DFT results

CaFeOS (No. 36), at 2 gigapascals
functional: PBE
maximum first-shell bond length around sulfur: 2.316 Å
relative volume variation: -2.813 %

As₂S₃ (arsenious sulfide) (No. 2), uniaxially strained by -1.5% along [100]
functional: PBE+D3(BJ)
maximum first-shell bond length around sulfur: 2.304 Å
average transverse strain: 0.625 %

ordered ZnS₀.₂₅Se₀.₃₇₅Te₀.₃₇₅ (No. 6), -1.5% (001) biaxial strain
functional: PBE
maximum first-shell bond length around sulfur: 2.418 Å
strain component in the direction normal to (001): 0.857 %

V₂S₅ (vanadium(V) sulfide) (No. 65), at 1.5 gigapascals
functional: PBE
maximum first-shell bond length around sulfur: 2.417 Å
relative volume variation: -1.998 %

CrCS (No. 31), uniaxially strained by -0.5% along [001]
functional: PBEsol
maximum first-shell bond length around sulfur: 1.714 Å
average transverse strain: 0.195 %

MnPS3 (C2/m), -3% biaxial strain in the (001) plane
functional: rev-vdW-DF2
maximum first-shell bond length around sulfur: 2.030 Å
strain component in the direction normal to (001): 1.290 %

SnSSe (No. 8), +2% (001) biaxial strain
functional: r2SCAN+D3(BJ)
maximum first-shell bond length around sulfur: 2.626 Å
strain component in the direction normal to (001): -1.523 %

PtPdSe₂S₂ (No. 2), uniaxially strained by -3% along [001]
functional: rev-vdW-DF2
maximum first-shell bond length around sulfur: 2.373 Å

Pb5S4Se (C2/m), +3% biaxial strain in the (001) plane
functional: r2SCAN
maximum first-shell bond length around sulfur: 3.081 Å
strain component in the direction normal to (001): -2.114 %

ordered Hg₀.₂₅Zn₀.₇₅S₀.₇₅Te₀.₂₅ (No. 8), uniaxially strained by +0.75% along [001]
functional: PBEsol
maximum first-shell bond length around sulfur: 2.536 Å
average transverse strain: -0.217 %

SnPtS2Se2 (Pm), at 2 GPa
functional: PBE+D3(BJ)
maximum first-shell bond length around sulfur: 2.601 Å
relative volume variation: -4.687 %

WSnS₄ (No. 51)
functional: PBE+D3(BJ)
maximum first-shell bond length around sulfur: 2.433 Å

Zr₂TiSSe₅ (No. 8), uniaxially strained by +2% along [010]
functional: r2SCAN+D3(BJ)
maximum first-shell bond length around sulfur: 2.558 Å
average transverse strain: -0.379 %

CdHg₂S₃ (No. 8), -3% (100) biaxial strain
functional: PBEsol
maximum first-shell bond length around sulfur: 2.535 Å
strain component in the direction normal to (100): 2.930 %

Cr₂TiS₄ (No. 12), uniaxially strained by +2% along [001]
functional: PBEsol
maximum first-shell bond length around sulfur: 2.456 Å
average transverse strain: -0.472 %

HfSnS₂Se₂ (No. 6), +1.6% (100) biaxial strain
functional: PBE+D3(BJ)
maximum first-shell bond length around sulfur: 2.766 Å
strain component in the direction normal to (100): -2.572 %

Na2KS3 (Amm2), +2.25% uniaxial strain along [100]
functional: PBE
maximum first-shell bond length around sulfur: 2.154 Å
average transverse strain: -0.478 %

WReS₂Se₂ (No. 6), +3% (001) biaxial strain
functional: PBE+D3(BJ)
maximum first-shell bond length around sulfur: 2.443 Å
strain component in the direction normal to (001): -1.758 %